Simulation summary

Formula	System	Theory	Remark	Quadrupolar coupling constant C_Q of ¹¹⁵In [MHz]	Asymmetry parameter η	Local spin population from Voronoi analysis [electrons]	l = 0 projected spin population in the atom's PAW sphere [electrons]	Site-projected net spin of p character (PAW sphere) [electrons]	d-orbital spin population in the atom's PAW sphere [electrons]
bixbyite In2O3	C–H defect pair (C_O–H_i), charge 0, spin 1/2, about C1 symmetry, nucleus: In with 5 O at 2.14 to 2.26 Å and 1 C at 2.20 Å, 2.2 Å from the atom with the most spin	HSE06	this charge is never the stable one	-284	0.61	0.014	-0.001	0.007	0.007